Formula & Space group & Theory & Incompressibility [GPa] & experiment \\
\hline
trigonal BeSe (beryllium selenide) & P$\bar{3}$m1, #164 & rev-vdW-DF2 & 36 & BeSe (F-43m): bulk modulus = 92.2 GPa \\